Simulation summary

## bare W(110) slab, reaction Mo(NMe2)4 → Mo(NMe2)3* + NMe2* (Mo(NMe2)4 = tetrakis(dimethylamido)molybdenum) at a full inhibitor layer of bis(dimethylamino)dimethylsilane (bound by SiMe2(NMe2)2 → SiC4H12N* + C2H6N*; 1.3 per nm²), 1.48 nm² supercell
r²SCAN+rVV10 results
remark: the inhibitors move aside, over an unknown barrier
q_B(reacting W, TS) from Bader charge analysis: 0.12 e
q_B(reacting Mo, TS) from Bader charge analysis: 1.71 e
q_B(reacting N, TS) from Bader charge analysis: -1.15 e

## bare Ru(0001) as against amorphous HfO₂ with 6.7 × 10¹⁴ OH/cm², initial uptake of (cyclopentadienyl)tris(dimethylamido)hafnium after the inhibitor butanal (100 Pa; a layer with a one-molecule gap in each cell wherever it stays), precursor partial pressure 10 Pa
transition-state theory on rev-vdW-DF2//r²SCAN+rVV10 (no better than guessing on published processes) results
remark: this method missed its lab check on sticking probabilities; first steps on ideal surfaces, not a film's selectivity; one patch of a glass that a learned potential made; this approach missed its lab check on selectivity; uptake on HfO2 is rough; uptake on Ru(0001) may be too high
log10 of the uptake rate ratio of Ru(0001) to HfO₂ at 150 °C: -6.5
log10 of the uptake rate ratio of Ru(0001) to HfO₂ at 250 °C: -7.3
log10 of the uptake rate ratio of Ru(0001) to HfO₂ at 350 °C: -7.5

## amorphous Ga2O3, O atom (bonded to 3 Ga; 3.68 Å from the defect) at an O vacancy holding two H (charge 0; as two H on metals; the missing O was bonded to 3 Ga; nearest metals Ga at 1.7 Å, Ga at 1.9 Å, Ga at 2.1 Å, Ga at 2.9 Å and Ga at 3.2 Å)
HSE06 on r²SCAN geometries results
remark: such values missed their lab check; a learned potential made the glass
¹⁷O QCC (C_Q): 6.08 MHz

## ferroelectric orthorhombic HfO₂, Hf vacancy defect, charge -1, spin 1/2, about C1 symmetry, nucleus: Hf with 7 O at 2.05 to 2.31 Å, 4.16 Å from the atom with the most spin
r²SCAN on HSE06 geometries results
remark: the state is in doubt; the electron may be partly the host's own; the isotropic part lacks core polarization
isotropic component of the ¹⁷⁷Hf hyperfine tensor: 1.30 MHz
axial part (A∥ − A_iso)/2 of the ¹⁷⁷Hf hyperfine tensor: 0.26 MHz

## neutral Cl atom interacting with a neutral Os atom in vacuum, energy: CM frame, scattering: classical, potential: repulsive part, state: lowest found
scalar-relativistic PBE0 results
remark: not checked against measurements
σ_MT(E = 100 eV): 4.04 Å²
σ_MT(E = 300 eV): 2.57 Å²
σ_MT(E = 1000 eV): 1.40 Å²
σ_MT(E = 3000 eV): 0.719 Å²

## LiMo6S8 [R-3], r2SCAN structure
PBEsol + Boltzmann transport with a constant mean free path results
remark: the same calculation in r2SCAN missed its lab check
ordinary R_H (B ∥ a, B → 0, 295 K): 1.34 ×10⁻¹⁰ m³/C
low-field ordinary Hall coeff. (295 K, B ∥ c, n-type negative): 0.374 ×10⁻¹⁰ m³/C
295 K ordinary Hall coeff. (low field, avg. over directions, − for electrons, + for holes): 1.02 ×10⁻¹⁰ m³/C

## rock salt Al0.67Sc0.33N with In on 8.33% of the cation sites, stress-free, one quasi-random Al28Sc16In4N48 cell
r²SCAN results
remark: not checked against measurements
a-axis lattice constant: 4.276 Å

## otherwise H-terminated Ge(001)-2×1, band of the bend of GeH bonded to two Ge (the higher in wavenumber of 2 such; one mode per cell) at the reacting site after the step GeH3* → GeH* + H2(g) (at the two atoms of one dimer (Ge-GeH3 and Ge-H)), cell area 2.6 nm²
PBEsol results
remark: the product may have lower forms
harmonic vibrational wavenumber ν̃: 564 cm-1